Task: estimate the HSE06+D3 result for a two-dimensional structure of platinum diselenide (R-3m) (3 layers).
Answer: ionization energy 5.58 eV

Q: What does GGA-PBEsol give for Mo2 Nb1 Ta8 Ti1 (P-1)?
A: The B_0 is 206 GPa.

Task: estimate the sX-LDA result for PZO (P2₁/c).
Answer: calculated bandgap 3.67 eV

Q: What does r²SCAN give for the Fe6 Ni1 Pt5(001) surface (Immm) (16.9 Å film)?
A: The γ_surf is 2.22 J/m².

Task: estimate the BLYP result for the (110) surface of CaRhN (P4/mmm) (12.6 Å film) (remark: doubtful: it includes the strain energy of another functional's geometry).
Answer: γ_surf 0.60 J/m²

Task: estimate the PET-OMat-S (machine-learned potential) result for a neutral Pt vacancy (12-fold site) in Pt5AlSi (P4/mmm) (28-atom cell, from the pure elements).
Answer: energy of formation 0.91 eV

Q: What does r²SCAN give for the (100) surface of Cd4AsSe2I (I-42m) (15.6 Å film)?
A: The γ_surf is 0.40 J/m².

Q: What does vdW-DF3-opt2 give for the Ag2 Pd1 Y3(110) surface (P4/mmm) (7.5 Å film)?
A: The work function is 3.51 eV.